Calculated properties

Q: What does transition-state theory on rev-vdW-DF2//r²SCAN+rVV10 give for HfCl4 adsorbed on a full inhibitor layer of benzenethiol (bound by PhSH → C6H5* + S* + ½ H2; 1.9 per nm²), less one molecule per cell, on clean Ru(0001) (1.57 nm² surface unit cell, gas-phase pressure of 10 Pa) (remark: not checked against measurements; with estimated vibrations)?
A: The log10 of the equilibrium fractional coverage by the intact molecule, ignoring reactions (250 °C) is 0.0.